First-principles data

According to DFT-PBEsol, MgHg2ZnS4 (P3m1) has a Debye temperature derived from elastic moduli of 214.9 K.

At the SevenNet-0 (machine-learned potential) level, triclinic Sn2Ge7CSi2 (P1, #1) shows a Debye temperature derived from elastic moduli of 213.1 K.

According to DFT-PBEsol, cubic TaFeNiAl (F-43m, #216) has a Debye temperature derived from elastic moduli of 362.4 K.

According to GAM, trigonal NaIrSe2 (P-3m1, #164) has a Debye temperature derived from elastic moduli of 239.0 K.

At the MACE-MPA-0+D3(BJ) (machine-learned potential) level, cubic Ba2SbAsO6 (Fm-3m, #225) shows a Debye temperature derived from elastic moduli of 409.1 K.

According to PET-MAD-S 1.6 (machine-learned potential), CSi2Ge2 (Cm) has a Debye temperature derived from elastic moduli of 530.5 K.

At the DFT-PBEsol level, orthorhombic Rb2AuCl (Cmcm, #63) shows a Debye temperature derived from elastic moduli of 129.1 K.

At the DFT (LDA) level, trigonal HgZnS2 (P3m1, #156) shows a Debye temperature derived from elastic moduli of 231.9 K.

According to DFT-PBEsol, monoclinic Ag3Cd2BiO6 (C2/m, #12) has a Debye temperature derived from elastic moduli of 227.3 K.

At the DFT-PBEsol level, orthorhombic HgSO4 (Pmn2_1, #31) shows a Debye temperature derived from elastic moduli of 253.3 K.

At the PET-OMAD-S (machine-learned potential) level, monoclinic KNaLi2Be4Sb4 (C2/m, #12) shows a Debye temperature derived from elastic moduli of 284.8 K.

At the DFT (LDA) level, tetragonal Tl2CdGeS4 (I-42m, #121) shows a Debye temperature derived from elastic moduli of 170.5 K.

At the DFT-PBEsol level, trigonal In6N2PAs3 (P3m1, #156) shows a Debye temperature derived from elastic moduli of 249.1 K.

At the DFT-PBEsol level, BeAl2SiAs4 (I-42m) shows a Debye temperature derived from elastic moduli of 415.5 K.

According to DFT-PBEsol, rhombohedral ScCa2BiO6 (R3, #146) has a Debye temperature derived from elastic moduli of 490.3 K.

At the DFT-PBEsol level, orthorhombic Ti3NbC2N2 (Cmmm, #65) shows a Debye temperature derived from elastic moduli of 900.6 K.

At the DFT-PBEsol level, trigonal CdHfN2 (P3m1, #156) shows a Debye temperature derived from elastic moduli of 352.8 K.

According to DFT-PBEsol, rhombohedral BaCa8As6 (R-3, #148) has a Debye temperature derived from elastic moduli of 254.6 K.

At the MACE-MPA-0 (machine-learned potential) level, Al2B2SbAs3 (Cm) shows a Debye temperature derived from elastic moduli of 331.5 K.

At the DFT-PBEsol level, orthorhombic Ir2In2B (Immm, #71) shows a Debye temperature derived from elastic moduli of 307.8 K.

At the DFT-PBEsol level, rhombohedral Sc2SeS (R3m, #160) shows a Debye temperature derived from elastic moduli of 441.9 K.

According to DFT-PBEsol, rhombohedral CsRb2BiF6 (R3, #146) has a Debye temperature derived from elastic moduli of 164.9 K.

According to MACE-MPA-0+D3(BJ) (machine-learned potential), orthorhombic Ga2BP3 (Imm2, #44) has a Debye temperature derived from elastic moduli of 433.1 K.

At the DFT-PBEsol level, Li2Nb2Se3Te (P3m1) shows a Debye temperature derived from elastic moduli of 337.4 K.

At the rVV10 level, orthorhombic MgCuZn2O4 (Pmm2, #25) shows a Debye temperature derived from elastic moduli of 323.4 K.

According to DFT-PBEsol, CaAg2Te2 (P-3m1) has a Debye temperature derived from elastic moduli of 172.2 K.

According to DFT-PBEsol, post-perovskite MgGeO3 (Cmcm) has a Debye temperature derived from elastic moduli of 583.7 K.

At the PET-OMat-S (machine-learned potential) level, orthorhombic Ga2Al2Sb3As (Pmm2, #25) shows a Debye temperature derived from elastic moduli of 278.2 K.

According to DFT-PBEsol, tetragonal AuGaSe2 (P4_2/m, #84) has a Debye temperature derived from elastic moduli of 102.9 K.

At the DFT-PBEsol level, tetragonal Sc2Ir (I4/mmm, #139) shows a Debye temperature derived from elastic moduli of 291.4 K.

According to DFT-HSE06, orthorhombic Pb4SSe3 (Pmmm, #47) has a Debye temperature derived from elastic moduli of 211.1 K.

According to MACE-MPA-0 (machine-learned potential), monoclinic ZnTa2O6 (C2, #5) has a Debye temperature derived from elastic moduli of 366.6 K.